First-principles data

compound; space group; system; theory; remark; CBM effective mass [m_0]; measured
ZnCdIn4Se8; C2; -0.5% uniaxial strain along [001]; LDA; -; 0.10; -
rutile titanium(IV) oxide; -; -1.6% [001] uniaxial strain; PBE+D3(BJ)-ATM; doubtful; 0.83; unstrained TiO2 (anatase, I41/amd): electron mass = 1 m_e (smallest effective mass, slightly oxygen-deficient)
orthorhombic aluminum(III) oxide; No. 33; (001) biaxial strain, ε = +1%; r2SCAN; -; 0.38; -
monoclinic hafnium(IV) silicate; No. 13; under 8 GPa pressure; SCAN; -; 1.50; -
Hf3ZrO8; P-43m; -; PBEsol+U; -; 1.03; -
monoclinic digallium trisulfide; -; -; PBEsol; -; 0.23; -
CoMg3O4; Pm; -; PBEsol; -; 0.40; -
Y3BiO4Se2; Amm2; -; r2SCAN+rVV10; -; 0.91; -
rhombohedral Cs4CdNi3F12; No. 166; -; WC; doubtful; 6.96; -
PtPdS4; -; sheet; PBE; -; 0.41; -
norsethite BaMgC2O6; No. 167; under 8 GPa pressure; PBEsol; -; 1.03; -
rhombohedral InScZnO4; No. 160; +2% [11-20] uniaxial strain; PBEsol; -; 0.26; -